Computed values

rhombohedral Cu<sub>4</sub>TiS<sub>4</sub> (R3m) (spin polarization neglected) was studied in r2SCAN+rVV10, where its calculated direct band gap equals 0.90 eV.
orthorhombic MgSeO<sub>4</sub> (Cmcm) was studied in r2SCAN meta-GGA, where its calculated band gap equals 4.03 eV.
Within r2SCAN+rVV10, orthorhombic PbBr<sub>2</sub> is found to have a net magnetic moment μ of 0.00 Bohr magnetons per atom.
rhombohedral Ba<sub>11</sub>Ta<sub>4</sub>V<sub>4</sub>O<sub>31</sub> (R-3m) was studied in HSE06 hybrid DFT, where its calculated band gap equals 4.62 eV.
BaBeGe2S6 (C2) was studied in r2SCANh, where its calculated band gap equals 2.96 eV.
cubic ZrAuGa (F-43m) was studied in HSE06 hybrid DFT, where its V/N equals 20.4 Å³/atom.
Within DFT (PBE), rhombohedral MnHfO<sub>3</sub> (R-3) is found to have a density of 7.56 g/cm^3 and an atomisation energy per atom of 6.48 eV/atom.
La3SbSe2 (I4/mmm) (element: F) was studied in r2SCAN+rVV10, where its magnitude of the volume change per added F atom equals 5.7 Å3.